Calculated properties

Compound & Symmetry & Functional & Result \\
\hline
CoAl5 & I4/mcm & r²SCAN & Co 3d partial density of states at the Fermi level per eV per Co atom 0.26; Al 3p partial density of states at the Fermi level per eV per Al atom 0.17 \\
VCrPt2 & P4/mmm & r²SCAN & V 3d partial density of states at the Fermi level per eV per V atom 1.14; Cr 3d partial density of states at the Fermi level per eV per Cr atom 0.74; Pt 5d partial density of states at the Fermi level per eV per Pt atom 0.34 \\
orthorhombic Cs2AgAu & Amm2 & r²SCAN & Ag 4d partial density of states at the Fermi level per eV per Ag atom 0.001; Au 5d partial density of states at the Fermi level per eV per Au atom 0.002 \\
monoclinic RuZnSb6 & C2/m & r²SCAN+rVV10 & Ru 4d partial density of states at the Fermi level per eV per Ru atom 0.71; Zn 3d partial density of states at the Fermi level per eV per Zn atom 0.047; Sb 5s partial density of states at the Fermi level per eV per Sb atom 0.040; Sb 5p partial density of states at the Fermi level per eV per Sb atom 0.43 \\
monoclinic V9Fe3Ga4 & Pm & r²SCAN & V 3d partial density of states at the Fermi level per eV per V atom 0.81; Fe 3d partial density of states at the Fermi level per eV per Fe atom 0.48; Ga 4s partial density of states at the Fermi level per eV per Ga atom 0.013; Ga 4p partial density of states at the Fermi level per eV per Ga atom 0.16 \\
orthorhombic RbPtUSe3 & Cmcm & r²SCAN+rVV10 & Pt 5d partial density of states at the Fermi level per eV per Pt atom 0.52; U 6d partial density of states at the Fermi level per eV per U atom 0.13; U 5f partial density of states at the Fermi level per eV per U atom 1.29; Se 4p partial density of states at the Fermi level per eV per Se atom 0.19 \\
hexagonal Ta2Mn3Ge & P63/mmc & r²SCAN & Ta 5d partial density of states at the Fermi level per eV per Ta atom 0.68; Mn 3d partial density of states at the Fermi level per eV per Mn atom 0.79; Ge 4s partial density of states at the Fermi level per eV per Ge atom 0.043; Ge 4p partial density of states at the Fermi level per eV per Ge atom 0.21 \\
triclinic Y6CuBr10 & P-1 & r²SCAN+rVV10 & Y 4d partial density of states at the Fermi level per eV per Y atom 0.80; Cu 3d partial density of states at the Fermi level per eV per Cu atom 0.34; Br 4p partial density of states at the Fermi level per eV per Br atom 0.029 \\
monoclinic Ce4TiO4Se4 & C2/m & r²SCAN & Ce 5d partial density of states at the Fermi level per eV per Ce atom 0.027; Ce 4f partial density of states at the Fermi level per eV per Ce atom 2.28; Ti 3d partial density of states at the Fermi level per eV per Ti atom 0.54; O 2p partial density of states at the Fermi level per eV per O atom 0.017; Se 4p partial density of states at the Fermi level per eV per Se atom 0.063 \\
orthorhombic Ho3NiGe2 & Pnma & r²SCAN & Ho 5d partial density of states at the Fermi level per eV per Ho atom 0.54; Ni 3d partial density of states at the Fermi level per eV per Ni atom 0.29; Ge 4s partial density of states at the Fermi level per eV per Ge atom 0.007; Ge 4p partial density of states at the Fermi level per eV per Ge atom 0.20 \\
monoclinic Pd7Al3 & C2/m & r²SCAN & Pd 4d partial density of states at the Fermi level per eV per Pd atom 0.20; Al 3p partial density of states at the Fermi level per eV per Al atom 0.29 \\
hexagonal Ta4VS8 & P63/mmc & r²SCAN & Ta 5d partial density of states at the Fermi level per eV per Ta atom 0.68; V 3d partial density of states at the Fermi level per eV per V atom 0.42; S 3p partial density of states at the Fermi level per eV per S atom 0.10 \\
monoclinic Na2Ni2NpTe4 & C2/m & r²SCAN+rVV10 & Ni 3d partial density of states at the Fermi level per eV per Ni atom 1.12; Np 6d partial density of states at the Fermi level per eV per Np atom 0.22; Np 5f partial density of states at the Fermi level per eV per Np atom 0.37; Te 5s partial density of states at the Fermi level per eV per Te atom 0.007; Te 5p partial density of states at the Fermi level per eV per Te atom 0.25 \\
tetragonal HfNbIr6 & P4/mmm & r²SCAN & Hf 5d partial density of states at the Fermi level per eV per Hf atom 0.15; Nb 4d partial density of states at the Fermi level per eV per Nb atom 0.21; Ir 5d partial density of states at the Fermi level per eV per Ir atom 0.46 \\
monoclinic Ba6As2IBr3 & C2/m & r²SCAN+rVV10 & Ba 5d partial density of states at the Fermi level per eV per Ba atom 0.64; As 4s partial density of states at the Fermi level per eV per As atom 0.001; As 4p partial density of states at the Fermi level per eV per As atom 0.052; I 5p partial density of states at the Fermi level per eV per I atom 0.028; Br 4p partial density of states at the Fermi level per eV per Br atom 0.024 \\
monoclinic Sn3P4 & C2/m & r²SCAN & Sn 5s partial density of states at the Fermi level per eV per Sn atom 0.12; Sn 5p partial density of states at the Fermi level per eV per Sn atom 0.16; P 3p partial density of states at the Fermi level per eV per P atom 0.21 \\
MnPt12Sn3 & P4/mmm & r²SCAN & Mn 3d partial density of states at the Fermi level per eV per Mn atom 0.18; Pt 5d partial density of states at the Fermi level per eV per Pt atom 0.58; Sn 5s partial density of states at the Fermi level per eV per Sn atom 0.042; Sn 5p partial density of states at the Fermi level per eV per Sn atom 0.075 \\
orthorhombic Sr3In2Sn9 & Immm & r²SCAN & Sr 4d partial density of states at the Fermi level per eV per Sr atom 0.30; In 5s partial density of states at the Fermi level per eV per In atom 0.099; In 5p partial density of states at the Fermi level per eV per In atom 0.23; Sn 5s partial density of states at the Fermi level per eV per Sn atom 0.097; Sn 5p partial density of states at the Fermi level per eV per Sn atom 0.37 \\
hexagonal CaLaNi6Pt2B2 & P6/mmm & r²SCAN & Ca 3d partial density of states at the Fermi level per eV per Ca atom 0.18; La 5d partial density of states at the Fermi level per eV per La atom 0.26; La 4f partial density of states at the Fermi level per eV per La atom 0.027; Ni 3d partial density of states at the Fermi level per eV per Ni atom 0.32; Pt 5d partial density of states at the Fermi level per eV per Pt atom 0.34; B 2p partial density of states at the Fermi level per eV per B atom 0.20 \\
tetragonal Y4Pd15In & P4/mmm & r²SCAN & Y 4d partial density of states at the Fermi level per eV per Y atom 0.35; Pd 4d partial density of states at the Fermi level per eV per Pd atom 0.36; In 5s partial density of states at the Fermi level per eV per In atom 0.15; In 5p partial density of states at the Fermi level per eV per In atom 0.16 \\
BaCo2Ga6Al3 & P6/mmm & r²SCAN & Ba 5d partial density of states at the Fermi level per eV per Ba atom 0.15; Co 3d partial density of states at the Fermi level per eV per Co atom 0.19; Ga 4s partial density of states at the Fermi level per eV per Ga atom 0.007; Ga 4p partial density of states at the Fermi level per eV per Ga atom 0.10; Al 3p partial density of states at the Fermi level per eV per Al atom 0.050 \\
tetragonal LaMnRhSi2 & I-4m2 & r²SCAN & La 5d partial density of states at the Fermi level per eV per La atom 0.44; La 4f partial density of states at the Fermi level per eV per La atom 0.061; Mn 3d partial density of states at the Fermi level per eV per Mn atom 0.46; Rh 4d partial density of states at the Fermi level per eV per Rh atom 0.47; Si 3p partial density of states at the Fermi level per eV per Si atom 0.23 \\
Y6Zn5Ga & Cmmm & r²SCAN & Y 4d partial density of states at the Fermi level per eV per Y atom 1.35; Zn 3d partial density of states at the Fermi level per eV per Zn atom 0.023; Ga 4s partial density of states at the Fermi level per eV per Ga atom 0.026; Ga 4p partial density of states at the Fermi level per eV per Ga atom 0.34 \\
tetragonal Zr5PtZn4 & P4/mmm & r²SCAN & Zr 4d partial density of states at the Fermi level per eV per Zr atom 0.90; Pt 5d partial density of states at the Fermi level per eV per Pt atom 0.50; Zn 3d partial density of states at the Fermi level per eV per Zn atom 0.010 \\
Ca2LaAg & P4mm & r²SCAN & Ca 3d partial density of states at the Fermi level per eV per Ca atom 0.52; La 5d partial density of states at the Fermi level per eV per La atom 1.25; La 4f partial density of states at the Fermi level per eV per La atom 0.11; Ag 4d partial density of states at the Fermi level per eV per Ag atom 0.052 \\
orthorhombic Ba3Sn4Bi4 & Immm & r²SCAN+rVV10 & Ba 5d partial density of states at the Fermi level per eV per Ba atom 0.23; Sn 5s partial density of states at the Fermi level per eV per Sn atom 0.046; Sn 5p partial density of states at the Fermi level per eV per Sn atom 0.37; Bi 6s partial density of states at the Fermi level per eV per Bi atom 0.043; Bi 6p partial density of states at the Fermi level per eV per Bi atom 0.34 \\
tetragonal Ir3Zn5 & I4/mmm & r²SCAN & Ir 5d partial density of states at the Fermi level per eV per Ir atom 0.34; Zn 3d partial density of states at the Fermi level per eV per Zn atom 0.014 \\
orthorhombic ScHf3 & Pmmn & r²SCAN & Sc 3d partial density of states at the Fermi level per eV per Sc atom 0.50; Hf 5d partial density of states at the Fermi level per eV per Hf atom 0.63 \\
LiHg2I & Cmcm & r²SCAN+rVV10 & Hg 5d partial density of states at the Fermi level per eV per Hg atom 0.003; I 5p partial density of states at the Fermi level per eV per I atom 0.004 \\
SrMg2Cu9 & P63/mmc & r²SCAN & Sr 4d partial density of states at the Fermi level per eV per Sr atom 0.58; Cu 3d partial density of states at the Fermi level per eV per Cu atom 0.092 \\
cubic Y6MnS8 & Fm-3m & r²SCAN & Y 4d partial density of states at the Fermi level per eV per Y atom 0.48; Mn 3d partial density of states at the Fermi level per eV per Mn atom 0.12; S 3p partial density of states at the Fermi level per eV per S atom 0.046 \\
tetragonal YCr2Si2 & I4/mmm & r²SCAN & Y 4d partial density of states at the Fermi level per eV per Y atom 0.44; Cr 3d partial density of states at the Fermi level per eV per Cr atom 0.57; Si 3p partial density of states at the Fermi level per eV per Si atom 0.20 \\